Simulation summary

rhombohedral AuMg2N in R3m, no. 160; HSE06 hybrid DFT; theoretical energy band gap: 0.00 eV
trigonal Al5As3InP3 in P3m1, no. 156; revM11; theoretical energy band gap: 5.59 eV
CaTiO3 in R3c; HSE06 hybrid DFT; theoretical energy band gap: 4.22 eV; vs lab value: CaTiO3 (orthorhombic, Pnma): band gap 3.6 eV
Ag2TeI4 in I4/m, +1.6% biaxial strain in the (100) plane, other dimensions held; SOGGA11-X; theoretical energy band gap: 4.05 eV
rhombohedral B2CdGeO6 in R-3, no. 148, on the lattice of MgB2GeO6; DFT-LDA; theoretical energy band gap: 4.41 eV
trigonal thallium(I) oxide in P-3m1, no. 164, on the lattice of Cs2O; HSE06 hybrid DFT; theoretical energy band gap: 1.03 eV
tetragonal Ga3Os in P4_2/mnm, no. 136; GLLB-SC; theoretical energy band gap: 1.16 eV
orthorhombic Ag2BrF3Pd in Amm2, no. 38; DFT (PBEsol); theoretical energy band gap: 0.42 eV
monoclinic FNaO4SZn in C2/c, no. 15; CAM-B3LYP; theoretical energy band gap: 9.88 eV
rhombohedral Br2CsIn in R-3m, no. 166, +1.5% biaxial strain in the (0001) plane; HSE06 hybrid DFT; theoretical energy band gap: 3.40 eV
NbO-type tungsten mononitride, +2% biaxial strain in the (001) plane, other dimensions held; HSE06 hybrid DFT; theoretical energy band gap: 0.00 eV
rhombohedral Al2As2In3P3 in R3m, no. 160, at 1.5 GPa; MS0; theoretical energy band gap: 1.20 eV
monoclinic S2Se3TeV3 in Cm, no. 8; HISS; theoretical energy band gap: 0.00 eV
tetragonal Al3Ir2Rh in P4/mmm, no. 123; M06-SX; theoretical energy band gap: 0.00 eV
CuSnSeS2 in C2/m; HSE06 hybrid DFT; theoretical energy band gap: 0.00 eV
Cd2Hg4STe5 in P3m1; HSE06 hybrid DFT; theoretical energy band gap: 0.00 eV